DFT results

We ran r²SCAN molecular dynamics on the recoil ejection of SiF from the surface of hydrogen-terminated silicon (110) surface (one H per topmost atom) after replacing 2.4 hydrogen atoms per square nanometer with fluorine (single 10.07 eV recoil event, entire SiF fragment knocked perpendicularly away from the surface, initially held by 3 Si–Si bonds with its Si atom 1.31 Å lower than the highest atom, lateral cell area 1.25 nm², 0 K) and found that its kinetic energy of the SiF along the normal (at 92.09 fs) is 1.06 eV and its kinetic energy of the SiF along the normal (at 119.09 fs) is 0.71 eV.